First-principles data

## Hg₈SeTe₇ [No. 115], cell parameters taken from Cd₈SeTe₇
GGA-PBEsol results
calculated band gap: 0.00 eV

## In₄Al₂P₃Sb₃ [No. 156], +1.6% strain applied along the [11-20] axis
sX-LDA results
calculated band gap: 0.00 eV

## ZrCoZn [No. 63], [001] axis strained by +1.6%, remaining dimensions unchanged
HSE results
calculated band gap: 0.00 eV

## Sr3SSe2 [Immm]
GW (G0W0 from PBEsol) results
calculated band gap: 3.51 eV

## Ga₂TaAsO₈ [No. 65], under biaxial strain of -1.2% in the (010) plane
DSH+SOC results
calculated band gap: 4.35 eV

## ZnIn2SiN4 [I-42m]
PBE0 results
calculated band gap: 2.87 eV

## LaNi₄Ge [No. 65]
DFT-LDA results
calculated band gap: 0.00 eV

## ZrRhAuZn [No. 119]
HSEsol results
calculated band gap: 0.00 eV

## Al₂PSb [No. 115], under biaxial strain of +2% in the (110) plane
B3LYP results
calculated band gap: 1.80 eV

## LuTeF [No. 166]
HSE results
calculated band gap: 1.14 eV

## Ba₂NH [No. 160]
HSE results
calculated band gap: 2.35 eV

## Ta₃PtN [No. 47]
MS-PBEl results
calculated band gap: 0.00 eV

## Ba2AuSb [Fm-3m]
vdW-DF2 results
calculated band gap: 0.75 eV

## RbCrS₂ [No. 160], under biaxial strain of -1% in the (10-10) plane
HSE results
calculated band gap: 2.47 eV

## MgScPt [No. 63]
GGA-PBEsol results
calculated band gap: 0.00 eV

## In3GaSe4 [R3m]
HSE06+D3(BJ) results
calculated band gap: 1.11 eV